Calculated properties

[PBE] Ta2C (tantalum hemicarbide) in Pnnm: ΔE_f = -0.58 eV/atom [experiment: Ta2C (P-3m1): formation enthalpy = -47.2 kcal/mol (298 K)]
[PBE] thallium platinum titanium sulfide Tl2PtTiS4 in I4/mcm: ΔE_f = -0.73 eV/atom